Calculated properties

1. rock-salt InN (Fm-3m): PBEsol longitudinal speed of sound in a polycrystal 6.123 km/s, transverse speed of sound in a polycrystal 3.511 km/s, elastic Debye temperature 499.4 K; vs lab value: InN (wurtzite, P63mc): Debye temperature 660 K (calorimetric, calorimetry)
2. antiperovskite Ca3SnO (Pm-3m): PBE longitudinal speed of sound in a polycrystal 5.578 km/s, transverse speed of sound in a polycrystal 3.502 km/s, elastic Debye temperature 404.9 K